DFT results

r2SCAN50 predicts that WO3 (P4/nmm, #129) (+2.25% [100]/[001] shear strain) has a computed band gap of 4.7 eV. In experiments on unstrained WO3 (phase not stated), the band gap is 2.6 eV (direct).
M06-SX gives Ca5Pb4Al (P4/mmm) a computed band gap of 0.0 eV.
LDA predicts that Hf2ZrVN4 (Pmmm, #47) has a net magnetic moment of 0.1 μB per atom.
vdW-DF-cx predicts that MnRhO4 (P2_1, #4) has a net magnetic moment of 0.4 μB per atom.